Computed values

## the gas-phase dissociative ionization e⁻ + ZnMe2(PMe3) → ZnMe(PMe3)⁺ + CH3 + 2 e⁻
PBE0-D3(BJ)//ωB97X-D3(BJ) results
remark: not checked against measurements
0 K thermochemical threshold energy: 7.39 eV

## 4H-SiC, P–H defect pair (P$_{Si}$–H$_{i}$), on the quasi-cubic site of Si, net spin 0 μB at charge +2 and 1 μB at charge +1, in a metastable form at charge +1
DD-r2SCAN results
remark: one charge is never the lowest (negative U); it has rearranged away from the named sites; the pair isn't bound at some charges
total mass-weighted distortion ΔQ (+2/+1): 3.06 amu^½ Å
max. atomic displacement, +2/+1: 0.89 angstrom

## amorphous Al$_2$O$_3$/bixbyite In$_2$O$_3$(001) heterostructure containing a near-interface N_O center with extra H, 7.2 Å into the bixbyite In2O3 from interface 1
HISS results
remark: one site in one model; includes a wider rearrangement of the stack; the passivant doesn't stay bonded at the defect; not checked against measurements
energy gain on capture of a free H atom (positive if bound) without change of the charge state +3: 3.75 eV

## tetragonal (P42/nmc) Hf0.75Zr0.25O2 with Sr on 3.12% of the cation sites and compensating vacancies on 1.56% of the O sites, stress-free, one quasi-random Hf23Zr8SrO63 cell
LDA results
remark: not checked against measurements; the tetragonal cell is distorted, and is tetragonal only on average
average high-frequency dielectric constant ε$_∞$: 5.23

## BH on Rh(111)
rev-vdW-DF2 results
closest B(ads)–Rh(surf) contact: 2.07 angstrom
d_B–H of the adsorbed species: 1.21 angstrom

## cubic BAs in F-43m, Ru on B's site, charge +1, no free-carrier scattering, 1e20 defects/cm³
r2SCAN + T-matrix and Boltzmann transport results
remark: this method missed its lab check on dopants that give free carriers
lattice thermal conductivity (LTC) at T = 200 K: 193 W/(m·K)
lattice thermal conductivity (LTC) at T = 400 K: 129 W/(m·K)
lattice thermal conductivity (LTC) at T = 600 K: 104 W/(m·K)

## PtAl$_2$ in Fm$\bar{3}$m, F interstitial defect (F$_{i}$), most stable site, F next to 2 Al and 1 Pt, F taken from F2 gas
r2SCAN+rVV10 on rescaled r2SCAN geometries results
remark: not checked against measurements; a lower, broken-up form of the interstitial isn't counted
E$_{sol}$ (no ZPE): -1.84 eV
ΔE$_{sol}$ (with r2SCAN ZPE correction): -1.82 eV

## gas-phase dissociation MoMe → Mo + CH3
ωB97M-V//ωB97X-D3(BJ) results
remark: not checked against measurements
bond dissociation energy (BDE) at 0 K: 2.07 eV

## reaction Zr(N(CH3)2)4* → Zr(N(CH3)2)3* + N(CH3)2* on Si-terminated ZrSi2(021) (axes c < a < b)
r2SCAN+rVV10//rev-vdW-DF2 results
remark: the same calculation in rev-vdW-DF2 missed its lab check
transition-state energy relative to the adsorbed reactant: 0.35 eV
transition-state energy referenced to the vapour-phase reactant: -2.22 eV

## single Ir adatom on bare CoSi2(111), ending in a Si-Co-Si trilayer
transition-state theory on RPBE with r2SCAN+rVV10's prefactor results
remark: the same calculation in r2SCAN+rVV10 missed its lab check on barriers
hopping rate per path in the easiest direction at 25 °C: 2.7e-23 s⁻¹
hopping rate per path in the easiest direction at 100 °C: 3.4e-16 s⁻¹
hopping rate per path in the easiest direction at 250 °C: 4.1e-08 s⁻¹
hopping rate per path in the easiest direction at 400 °C: 0.0012 s⁻¹

## amorphous In-Zn-O with In:Zn = 1:1, O atom (of those within 4 Å) whose 1s level changes most at interstitial H (charge -1)
HSE06 ΔSCF on r2SCAN geometries results
remark: not checked against measurements; a learned potential made the glass; without the cell's charged background, about 0.2 eV higher per unit of positive charge; some sites may ionize in a larger cell; some sites include a lasting rearrangement of the glass; most sites probably have a lower form
mean O 1s core-level binding-energy shift over 16 sites (relative to the O mean in the defect-free film): -0.42 eV
lowest O 1s core-level shift among 16 sites, relative to the mean O 1s binding energy of the defect-free film: -1.12 eV
O 1s core-level binding energy shift relative to the O average in the defect-free film (maximum over 16 sites): 0.13 eV
relative O 1s binding energy (O mean in the defect-free film set to zero), mean across the 3 sites with 2 In + 1 Zn coordination: -0.39 eV
relative O 1s binding energy (O mean in the defect-free film set to zero), mean across the 4 sites with 2 In + 2 Zn coordination: -0.39 eV
relative O 1s binding energy (O mean in the defect-free film set to zero), mean across the 3 sites with 3 In + 1 Zn coordination: -0.53 eV

## MoSi2 in I4/mmm, free-standing 1.17 nm thick (001) film, 9 atomic layers, both faces Si-terminated and cut 1.29 Å above the next Mo layer, with 9.7 F atoms/nm² adsorbed in an ordered layer on the top face, 300 K, current along [110]
RPBE on rescaled r2SCAN geometries results
remark: not checked against measurements
ballistic conductance divided by width (G$_b$/W): 5.35 G₀/nm
area-specific ballistic conductance G$_{bal}$/A: 0.350 ×10¹⁵ S/m²
area-normalized ballistic conductance relative to bulk: 3.02
conductivity normalised by its bulk value at the same constant τ: 2.31
ballistic conductance ratio G/G$_{clean}$ (same crystallographic direction): 1.42

## amorphous SiO2 with 4.1 OH per nm², reaction [C8H10O2Si]H* + RuO4 → [C8H10O2Si]ORuO2(OH)* at a full inhibitor layer of trimethoxy(phenyl)silane (bound by SiPh(OMe)3 + H* → SiC8H11O2* + CH4O; 2.1 per nm²), 1.45 nm² cell, gas at 10 Pa
transition-state theory on optB88-vdW//r2SCAN+rVV10 results
remark: not checked against measurements; one patch of a glass that a learned potential made; the slab has a lower form; with estimated vibrations
log10 of the net rate per site in s⁻¹ at 150 °C, ignoring competing reactions: -2.2
log10 of the net rate per site in s⁻¹ at 250 °C, ignoring competing reactions: -1.8
log10 of the net rate per site in s⁻¹ at 350 °C, ignoring competing reactions: -1.8

## gas-phase abstraction Ti(N(CH3)2)3Cp + H → Ti(CH3NCH2)(N(CH3)2)2Cp + H2
PBE0-D3(BJ)//ωB97X-D3(BJ) results
remark: the same calculation in ωB97M-V missed its lab check on transition metals' reaction enthalpies
ΔH of reaction at 298 K: -81.2 kJ/mol

## scandium-doped wurtzite AlN (41.7% of cation sites), (0001) film at 0% biaxial strain, one quasi-random Al28Sc20N48 cell, single domain
PBEsol results
remark: not checked against measurements; functionals disagree widely
d$_{33}$,f along the film normal: 22.40 pm/V

## Au in Fm$\bar{3}$m, freestanding NW (wire axis ∥ [110], D = 1.04 nm), 14 atoms per repeat
r²SCAN results
DOS at E$_F$: 0.340 states/(eV atom)

## thermal ALD of Ni2Si on Ni-terminated δ-Ni2Si(100) (axes b < a < c) from Ni(CH2CHCH2)Cp, then SiHCl3, then H2, doses: 10 Pa for 2 s then 100 Pa for 10 s then 100 Pa for 10 s, with 5 s purges
a mean-field microkinetic model on optB88-vdW//rev-vdW-DF2 (worse than guessing on published processes) results
remark: this model missed its lab check; growth from the precursor alone may be false; the precursor already loosens a ligand as it lands; the model has no sink for the precursor's carbon, so any that stays limits growth; some by-products' volatility is assumed; a dose's limit may be the assumed depth at some temperatures
T$_{low}$ of the atomic layer deposition window, scanned from 50 to 400 °C: 125 °C

## Si-terminated PtSi(011) with adsorbed cyclo[C(CH$_2$)CHCHCHCH] (axes b < a < c)
r2SCAN+rVV10//rev-vdW-DF2 results
remark: the same calculation in rev-vdW-DF2 missed its lab check on binding energies
free energy of adsorption with harmonic vibrational contributions at 200 °C and 10 Pa: -1.86 eV
free energy of adsorption with harmonic vibrational contributions at 300 °C and 10 Pa: -1.57 eV
free energy of adsorption with harmonic vibrational contributions at 400 °C and 10 Pa: -1.29 eV

## dissociation of adsorbed BC into adsorbed B and C on the Si-terminated (10$\bar{1}$2) surface of TaSi$_2$
harmonic transition-state theory on r2SCAN+rVV10//rev-vdW-DF2 results
remark: the same calculation in rev-vdW-DF2 missed its lab check on barriers; the surface itself rearranges
lg(k$_{rev}$/s⁻¹) at 300 °C, site-normalised, unit coverages: 3.3

## Mo$_2$N in I4$_1$/amd, oxygen atoms randomly occupying nitrogen lattice sites, 12.0 per 100 lattice sites, or 36% of the N sites
PBEsol results
remark: the perfect host distorts too; even the perfect host changes shape in PBEsol, so it may not keep this structure; a cell changed shape, which a film might not allow
density ρ: 9.64 g/cm^3
(V − V$_{perfect}$)/V$_{perfect}$ at equal number of lattice sites (uncertainty ≥ 0.5 pp): -0.3 %

## Al_Ir at the Σ3 (111)[1$\bar{1}$0] STGB in CsCl-type IrAl, most stable site, one antisite atom per 0.62 nm²
r²SCAN results
minimum Al-Ir separation at the Al antisite: 2.40 angstrom
nearest-neighbor Al-Al separation around the Al antisite: 2.61 angstrom
Bader charge of the Al antisite: 1.70 e
Voronoi volume of the Al antisite: 15.3 Å^3

## low-density amorphous structure of InGaZnO$_4$ at 5.24 grams per cubic centimetre, O atom (bonded to 1 Ga and 3 Zn; 3.09 Å from the defect) at an O vacancy (charge +2; the missing O was bonded to 1 In, 1 Ga and 1 Zn; nearest metals In at 2.2 Å, Zn at 2.7 Å, Ga at 2.8 Å, Zn at 3.0 Å and Zn at 3.2 Å)
HSE06 on r2SCAN geometries results
remark: such values missed their lab check; a learned potential made the glass
¹⁷O quadrupolar coupling constant C_Q: 1.88 MHz

## amorphous In-Ga-Zn oxide (In:Ga:Zn = 1:3:2), O atom (bonded to 2 Ga and 1 Zn; 3.35 Å from the defect) at interstitial H (charge -1; as a hydroxyl; nearest metals Ga at 2.4 Å, Zn at 2.5 Å, Zn at 2.5 Å, Zn at 2.7 Å and Ga at 2.7 Å)
r²SCAN results
remark: not checked against measurements; a learned potential made the glass; metals trap two of the electrons, and in HSE06 such forms are almost never as stable as charge +1; includes a lasting rearrangement of the glass; without the cell's charged background, about 0.2 eV higher per unit of positive charge; with the core hole its sign may differ
O 1s BE shift (initial state only) vs. mean O BE of the defect-free film: -0.16 eV
O 1s binding energy shift in the initial-state approximation, relative to the same atom without the defect: -0.26 eV

## Ag in Fm$\bar{3}$m, Ag-site Pb at the energy barrier top for 1/6[11$\bar{2}$] shear on (111)
PBEsol on r2SCAN geometries results
remark: not checked against measurements
ΔE$_{seg}$ (site adjacent to the fault plane, nearest position, negative = segregation favored): -0.098 eV

## Gd,Si-codoped polar orthorhombic (Pca2_1) HfO$_2$ with Gd on 6.25% and Si on 3.12% of the cation sites and compensating vacancies on 1.56% of the O sites, stress-free, one quasi-random Hf29Gd2SiO63 cell
r2SCAN+rVV10 results
direction-averaged clamped-strain static permittivity: 22.0
ε$_{11}$^S (static, a = long axis): 19.0
static dielectric constant along b at fixed strain: 23.3
ε$_{33}$^S (static, polar axis c): 23.8

## polar orthorhombic (Pca21) Hf0.5Zr0.5O2 with Ti on 18.8% of the cation sites, stress-free, one quasi-random Hf13Zr13Ti6O64 cell, uniform polarization reversal with oxygen crossing the cation planes, through Pbcm
r2SCAN+rVV10 results
remark: this method missed its lab check; real films switch at far lower fields
intrinsic E$_c$ from the steepest slope of the path (forward): 12.4 MV/cm
backward-switching intrinsic E$_c$, from the steepest gradient of the energy–polarization path: 12.6 MV/cm

## clean Ru(0001), C atom (bonded to 2 H and 2 C; one of 2 alike) of intact adsorbed BuOH, coverage 0.99 per nm²
r2SCAN on r2SCAN+rVV10 geometries results
Bader atomic charge q(C) in the electronic ground state: 0.08 e
QTAIM charge of C in the presence of the core hole, including the hole's charge: -1.06 e
Bader electrons gained by the adsorbate upon core-hole creation (overestimates the charge transfer): 0.36
initial-state C 1s CLS range over like atoms (max − min): 0.29 eV

## dissociative attachment process e + VOBr$_3$ → Br + VOBr$_2$⁻ in the gas phase
PBE0-D3(BJ)//ωB97X-D3(BJ) results
remark: not checked against measurements
0 K thermochemical threshold energy: -0.38 eV

## monoclinic HfO$_2$, O vacancy (V$_{O}$), on the O site with 3 Hf neighbours at a mean 2.08 Å, net spin 0 μB at charge +2 and 1 μB at charge +1
DD-r2SCAN results
remark: the host also self-traps holes; such barriers missed their lab check, and real ones can be far lower
height of the crossing point above the initial-state minimum in the configuration coordinate diagram, hole capture at q = +1: 1.77 eV
nonradiative hole capture barrier in the Marcus approximation, charge state +1 before capture: 1.45 eV

## H$_3$O⁺-mediated hydrolysis of the Si–O bond of the SiO_xN_y model cluster Si(NHSiH$_3$)(OSiH$_3$)(OH)-OSiH$_3$ in water, 3 further explicit waters, etchant at 1 mol/L, associative path
PBE0-D3(BJ)/SMD//B3LYP-D4 results
remark: this method missed its lab check; in ωB97M-V/SMD it lies below a neighboring minimum, so is no barrier from that side
relative free energy of the second transition structure (H transfer) at 25 °C, with the sum of the isolated reactants set to zero: 36.3 kJ/mol

## gas-phase dissociative electron attachment e⁻ + MoCl2(PMe3) → MoCl2⁻ + PMe3
B2GP-PLYP-D3(BJ)//ωB97X-D3(BJ) results
remark: not checked against measurements
0 K thermochemical threshold energy: -0.43 eV

## a-Ga$_2$O$_3$, O atom (bonded to 3 Ga at 1.89 to 1.94 Å) (the higher in coupling of 2 such), defect-free, quenched sample 3
r²SCAN results
remark: such values missed their lab check; a learned potential made the glass
¹⁷O quadrupolar coupling constant C_Q: 7.34 MHz
asymmetry η$_Q$ of the quadrupole coupling tensor: 0.36